Ce1 S2 Tl1 in #166 by r2SCAN+rVV10 -> nearest neighbours (Ce–S) 2.86 Å, nearest neighbours (Tl–S) 3.25 Å